First-principles data

- (110)-oriented monoclinic Sr₂Ru₃O₈ surface (No. 12), 10.8 Å film: DFT-r2SCAN average nearest-neighbor distance 2.006 Å, z_max − z_min of the slab's atomic positions 9.624 Å, shortest interatomic contact 1.778 Å
- Ga, (010) film, about 12 Å thick, with Al for the outermost Ga: DFT-PBEsol average nearest-neighbor distance 2.720 Å, nearest-neighbour separation between a substitutional atom and the host film 2.872 Å
- (101̄0)-oriented trigonal HfZr₂Co₃ surface (No. 164), 11.5 Å film: DFT-PBEsol average nearest-neighbor distance 2.549 Å, z_max − z_min of the slab's atomic positions 10.07 Å, shortest interatomic contact 2.454 Å
- (110)-oriented tetragonal ScZr₃Cu₄ surface (No. 123), 9.1 Å film: DFT-r2SCAN average nearest-neighbor distance 2.653 Å, z_max − z_min of the slab's atomic positions 7.344 Å, shortest interatomic contact 2.630 Å
- (110)-oriented tetragonal Sc₄CoCu₃ surface (No. 123), 8.9 Å film: DFT-PBEsol average nearest-neighbor distance 2.589 Å, z_max − z_min of the slab's atomic positions 6.992 Å, shortest interatomic contact 2.450 Å
- SrRh2Sn2 (P4/nmm), (100) surface, 6.8 Å film: DFT-r2SCAN average nearest-neighbor distance 2.726 Å, z_max − z_min of the slab's atomic positions 4.777 Å, shortest interatomic contact 2.525 Å
- CaPd₂Sn, (001)-oriented film, about 11 Å thick (on the ordered crystal's own axes), with Mg for the outermost Ca: DFT-PBEsol average nearest-neighbor distance 2.702 Å, distance between the outermost atomic planes 7.875 Å, nearest-neighbour separation between a substitutional atom and the host film 2.602 Å
- Fe2Co2Al (R-3m), (0001) surface, 8.3 Å film: DFT-PBEsol average nearest-neighbor distance 2.348 Å, z_max − z_min of the slab's atomic positions 7.038 Å, shortest interatomic contact 2.317 Å
- (101)-oriented tetragonal Zr₄AuGe surface (No. 124), 4.2 Å film: DFT-r2SCAN average nearest-neighbor distance 2.775 Å, z_max − z_min of the slab's atomic positions 2.794 Å, shortest interatomic contact 2.720 Å
- (100)-oriented tetragonal Ta₄Cr surface (No. 87), 7.2 Å film: DFT-r2SCAN average nearest-neighbor distance 2.639 Å, z_max − z_min of the slab's atomic positions 6.280 Å, shortest interatomic contact 2.584 Å
- (010)-oriented monoclinic Ga₂AlAsTe₃ surface (No. 8), 10.2 Å film: DFT-HSE06 average nearest-neighbor distance 2.506 Å, z_max − z_min of the slab's atomic positions 10.02 Å, shortest interatomic contact 2.400 Å
- (101)-oriented tetragonal SmCo₂Ge₂ surface (No. 139), 3.7 Å film: DFT-PBEsol average nearest-neighbor distance 2.375 Å, z_max − z_min of the slab's atomic positions 3.216 Å, shortest interatomic contact 2.257 Å
- CuAu5Sn4, (110) film, about 12 Å thick, with In for the outermost Sn: DFT-PBEsol average nearest-neighbor distance 2.686 Å, distance between the outermost atomic planes 10.24 Å, nearest-neighbour separation between a substitutional atom and the host film 2.775 Å
- Fe3Co2 (P4/mmm), (110) surface, 4.0 Å film: DFT-r2SCAN average nearest-neighbor distance 2.357 Å, z_max − z_min of the slab's atomic positions 2.015 Å, shortest interatomic contact 2.331 Å
- Sr2Sb2Te (I4/mmm), (101) surface, 16.6 Å film: DFT-r2SCAN average nearest-neighbor distance 3.174 Å, z_max − z_min of the slab's atomic positions 15.39 Å, shortest interatomic contact 2.913 Å
- (100)-oriented tetragonal Sr₂As surface (No. 139), 7.1 Å film: DFT-r2SCAN average nearest-neighbor distance 3.214 Å, z_max − z_min of the slab's atomic positions 6.099 Å, shortest interatomic contact 2.984 Å